amorphous InGaZnO4 (cooled at 270 K/ps), O atom (neighbours Zn at 1.92 Å (which has 3 O), Zn at 1.95 Å (4 O), Zn at 2.05 Å (5 O), In at 2.16 Å (6 O); 2.74 Å from the defect) at interstitial H (charge -1; as H on metal; nearest metals Zn at 1.7 Å, In at 1.8 Å, Ga at 2.5 Å, Zn at 3.3 Å and Zn at 3.3 Å) by r²SCAN (remark: such values missed their lab check; a learned potential made the glass; usually not the lowest form at this charge; the sign means little, as η is near 1) → quadrupole coupling C_Q of ¹⁷O 2.23 MHz, field-gradient asymmetry η 0.89